DFT results

crystal	symmetry	method	low-frequency dielectric constant
alpha-CaCr2O4	-	r²SCAN+U and HSE06	10
Mg2GeS4	Pnma	r²SCAN	9
Ca4Bi6O13	Amm2	r²SCAN	29
SrLaCuSe3	Cmcm	r²SCAN and r²SCAN+rVV10	14